DFT results

With TASK on r2SCAN geometries, we obtain for W-doped SnO2 (P42/mnm, 3.12% of Sn sites substituted, 8.6×10²⁰ cm⁻³) (regularly spaced neutral dopants, constrained to the pristine r2SCAN cell, no SO coupling) (remark: not checked against measurements; dopant states pin the Fermi level, so the carrier count is an estimate) a mean energy of the third-lowest majority-spin W d level in the conduction band (above the valence band edge) of 3.83 eV, a bottom of the third-lowest majority-spin W d level in the conduction band (above the valence band edge) of 3.82 eV, a top of the third-lowest majority-spin W d level in the conduction band (above the valence band edge) of 3.84 eV, a filling of the third-lowest majority-spin W d level in the conduction band of 0.0 % and a share on W of the third-lowest majority-spin W d level in the conduction band of 75 %.